{"compound": "C₁₄H₁₂Br₂CoO₆", "space_group": "C2/c, monoclinic", "method": "r2SCAN+rVV10 shifted to the HSE06 gap", "energy at which direct absorption first reaches 1 per micrometre [eV]": 3.11, "calculated energy difference ΔE (absorption onset minus band gap) [eV]": 0.23, "energy at which direct absorption first reaches 10 per micrometre [eV]": 3.79, "α_direct at λ = 589 nm [per μm]": 0.00, "ideal solar conversion efficiency of a 0.5 micron thick PV cell without phonon-assisted absorption [%]": 4.5}